First-principles data

[hybrid DFT (HSE06)] ZrO2 in the polar orthorhombic Pca2_1 structure with Ce replacing 6.25% of the cations, the dopants filling adjacent (001) cation planes of the polar phase in turn, stress-free, Zr30Ce2O64 cell (remark: not checked against measurements): mean electronic dielectric constant = 4.74
[DFT (PBEsol)] monoclinic (P21/c) Hf0.5Zr0.5O2 with Si on 18.8% of the cation sites, stress-free, one quasi-random Hf13Zr13Si6O64 cell (remark: not checked against measurements): mean electronic dielectric constant = 4.84
[DFT (r2SCAN)] t-phase ZrO2 (P42/nmc) with 6.25% Mg (cation-site basis) and 3.12% compensating O vacancies (O-site basis), clamped to the polar phase's (111) plane at 0% biaxial strain, in its own lowest orientation, one quasi-random Zr30Mg2O62 cell (remark: not checked against measurements): mean electronic dielectric constant = 4.91
[DFT (PBEsol)] t-phase Hf0.5Zr0.5O2 (P42/nmc) with 12.5% Y (cation-site basis) and 3.12% compensating O vacancies (O-site basis), clamped to the polar phase's (001) plane at 0% biaxial strain, in its own lowest orientation, one quasi-random Hf14Zr14Y4O62 cell (remark: not checked against measurements; the tetragonal cell is distorted, and is tetragonal only on average): mean electronic dielectric constant = 5.16
[DFT (PBEsol)] polar orthorhombic (space group No. 29) HfO2 co-substituted with La (3.12% of cation sites) and Sc (3.12% of cation sites) plus compensating O-site vacancies (1.56% of O sites), stress-free, one quasi-random Hf30LaScO63 cell (remark: not checked against measurements): mean electronic dielectric constant = 5.12
[DFT-LDA] tetragonal P42/nmc Hf0.5Zr0.5O2 with Ti substituting 12.5% of the cations, clamped to the polar phase's (111) plane at 0% biaxial strain, in its own lowest orientation, one quasi-random Hf14Zr14Ti4O64 cell (remark: not checked against measurements; the tetragonal cell is distorted, and is tetragonal only on average): mean electronic dielectric constant = 5.54
[DFT (r2SCAN)] t-phase Hf0.5Zr0.5O2 (P42/nmc) with 6.25% Dy (cation-site basis) and 1.56% compensating O vacancies (O-site basis), stress-free, one quasi-random Hf15Zr15Dy2O63 cell (remark: not checked against measurements): mean electronic dielectric constant = 4.86
[hybrid DFT (HSE06)] La/H co-substituted polar orthorhombic ZrO2, La at 6.25% of the cation sublattice and H at 3.12% of the anion sublattice, stress-free, one quasi-random Zr30La2O62H2 cell (remark: not checked against measurements): mean electronic dielectric constant = 4.67
[DFT (PBEsol)] polar orthorhombic (Pca21) HfO2 with Mg on 9.38% of the cation sites and compensating vacancies on 4.69% of the O sites, stress-free, one quasi-random Hf29Mg3O61 cell (remark: not checked against measurements): mean electronic dielectric constant = 4.92
[r²SCAN+rVV10] Zr-doped tetragonal HfO2 (P42/nmc, 75% cation substitution) with dopants sequentially filling adjacent cation planes perpendicular to the a axis of the polar phase, stress-free, Zr24Hf8O64 cell (remark: not checked against measurements): mean electronic dielectric constant = 5.02
[DFT (PBEsol)] t-phase Hf0.5Zr0.5O2 (P42/nmc) with 6.25% La (cation-site basis) and 1.56% compensating O vacancies (O-site basis), clamped to the polar phase's (111) plane at 0% biaxial strain, in its own lowest orientation, one quasi-random Hf15Zr15La2O63 cell (remark: not checked against measurements; the tetragonal cell is distorted, and is tetragonal only on average): mean electronic dielectric constant = 5.31
[r²SCAN+rVV10] t-phase Hf0.5Zr0.5O2 (P42/nmc) with 6.25% Gd (cation-site basis) and 1.56% compensating O vacancies (O-site basis), clamped to the polar phase's (001) plane at -2% biaxial strain, in its own lowest orientation, one quasi-random Hf15Zr15Gd2O63 cell (remark: not checked against measurements): mean electronic dielectric constant = 4.88
[DFT (r2SCAN)] samarium-doped HfO2 in the polar Pca2_1 phase, Sm on 6.25% of cation sites with compensating V_O on 1.56% of O sites, stress-free, one quasi-random Hf30Sm2O63 cell (remark: not checked against measurements): mean electronic dielectric constant = 4.67
[DFT-LDA] tetragonal polymorph of ZrO2 (P42/nmc) with 3.12% of its cation sites taken by Al and 3.12% by Ta, stress-free, one quasi-random Zr30AlTaO64 cell (remark: not checked against measurements): mean electronic dielectric constant = 5.56
[DFT-LDA] t-phase HfO2 (P42/nmc) with 6.25% Y (cation-site basis) and 1.56% compensating O vacancies (O-site basis), clamped to the polar phase's (001) plane at +1% biaxial strain, in its own lowest orientation, one quasi-random Hf30Y2O63 cell (remark: not checked against measurements; the tetragonal cell is distorted, and is tetragonal only on average): mean electronic dielectric constant = 5.00
[DFT (PBEsol)] t-phase ZrO2 (P42/nmc) with 3.12% Mg (cation-site basis) and 1.56% compensating O vacancies (O-site basis), clamped to the polar phase's (111) plane at -1% biaxial strain, in its own lowest orientation, one quasi-random Zr31MgO63 cell (remark: not checked against measurements): mean electronic dielectric constant = 5.50
[DFT-LDA] monoclinic (P21/c) ZrO2 with La on 12.5% of the cation sites and compensating vacancies on 3.12% of the O sites, with the dopants filling adjacent cation planes in turn, normal to the polar phase's a axis, stress-free, Zr28La4O62 cell (remark: not checked against measurements): mean electronic dielectric constant = 5.21
[r²SCAN+rVV10] monoclinic (P21/c) ZrO2 with Al on 6.25% of the cation sites and V on 6.25% of the cation sites, stress-free, one quasi-random Zr28Al2V2O64 cell (remark: not checked against measurements): mean electronic dielectric constant = 4.97
[r²SCAN+rVV10] polar orthorhombic (Pca21) Hf0.75Zr0.25O2 with Sr on 3.12% of the cation sites and compensating vacancies on 1.56% of the O sites, stress-free, one quasi-random Hf23Zr8SrO63 cell (remark: not checked against measurements): mean electronic dielectric constant = 4.76
[r²SCAN+rVV10] monoclinic (P21/c) Hf0.5Zr0.5O2 with Nb on 12.5% of the cation sites and N on 6.25% of the anion sites, stress-free, one quasi-random Hf14Zr14Nb4O60N4 cell (remark: not checked against measurements): mean electronic dielectric constant = 5.18
[DFT (r2SCAN)] P21/c monoclinic phase of Hf0.5Zr0.5O2 with Zn dopants at 3.12% of cation sites and charge-neutralizing O vacancies at 1.56% of sites, stress-free, one quasi-random Zr16Hf15ZnO63 cell (remark: not checked against measurements): mean electronic dielectric constant = 4.66
[r²SCAN+rVV10] Ce-alloyed polar Pca2₁ Hf0.5Zr0.5O2 with Ce on 25% of cation sites, stress-free, one quasi-random Hf12Zr12Ce8O64 cell (remark: not checked against measurements): mean electronic dielectric constant = 5.41
[DFT (PBEsol)] t-phase ZrO2 (P42/nmc) with 6.25% Sb (cation-site basis) and 1.56% compensating O vacancies (O-site basis), stress-free, one quasi-random Zr30Sb2O63 cell (remark: not checked against measurements; the tetragonal cell is distorted, and is tetragonal only on average): mean electronic dielectric constant = 5.67
[DFT-LDA] yttrium–germanium co-doped tetragonal ZrO2 (P42/nmc), on 12.5% and 6.25% of cation sites respectively, with 3.12% of O sites vacant as compensation, stress-free, one quasi-random Zr26Y4Ge2O62 cell (remark: not checked against measurements): mean electronic dielectric constant = 5.31